We ran DFT-r2SCAN on Al<sub>2</sub>GaMg<sub>8</sub> in Immm and found that its CIE L* is 92, its a* value is -1, its CIELAB b* is -1 and its C*<sub>ab</sub> is 1. When Sn<sub>2</sub>Ag<sub>3</sub>La<sub>2</sub> in C2/m is calculated with DFT-r2SCAN, the CIE L* is 76, the a* value is -2, the CIELAB b* is 2 and the C*<sub>ab</sub> is 3. When La<sub>8</sub>As<sub>3</sub>Se<sub>5</sub> in R-3m is calculated with r2SCAN+rVV10, the CIE L* is 51, the a* value is -11, the CIELAB b* is -9 and the C*<sub>ab</sub> is 15. When Mg7Ga2Al2 in P-1 is calculated with DFT-r2SCAN, the CIE L* is 91, the a* value is 0.00, the CIELAB b* is -1 and the C*<sub>ab</sub> is 1. When AgAl2 in P4/nmm is calculated with DFT-r2SCAN, the CIE L* is 94, the a* value is -1, the CIELAB b* is -2 and the C*<sub>ab</sub> is 3. We ran DFT-r2SCAN on CuAgIn2 in Imm2 and found that its CIE L* is 88, its a* value is 1, its CIELAB b* is -2 and its C*<sub>ab</sub> is 2. We ran DFT-r2SCAN on La<sub>3</sub>SrGe<sub>8</sub> in P-4m2 and found that its CIE L* is 77, its a* value is 4, its CIELAB b* is 4 and its C*<sub>ab</sub> is 6. We ran DFT-r2SCAN on AuNi<sub>3</sub>Hf<sub>2</sub> in P4mm and found that its CIE L* is 70, its a* value is 1, its CIELAB b* is -6 and its C*<sub>ab</sub> is 6. We ran DFT-r2SCAN on AuTa<sub>4</sub>C<sub>2</sub>S in P-6m2 and found that its CIE L* is 79, its a* value is 1, its CIELAB b* is 7 and its C*<sub>ab</sub> is 7. When GaZrHf<sub>2</sub>N in Cmcm is calculated with DFT-r2SCAN, the CIE L* is 74, the a* value is 1, the CIELAB b* is 2 and the C*<sub>ab</sub> is 2. When Y3Rh9Sn3As2 in P-62m is calculated with DFT-r2SCAN, the CIE L* is 76, the a* value is 2, the CIELAB b* is 2 and the C*<sub>ab</sub> is 2. We ran DFT-r2SCAN on Ba2Si3 in Cmcm and found that its CIE L* is 62, its a* value is 0.00, its CIELAB b* is -12 and its C*<sub>ab</sub> is 12.